1. Na2Au2Se3S (No. 38): r2SCAN+SOC (remark: doubtful: it includes the strain energy of another functional's geometry) formation energy -0.58 eV/atom
2. MgTaCu4 (F-43m): DFT-LDA (remark: doubtful: it includes the strain energy of another functional's geometry) formation energy 0.09 eV/atom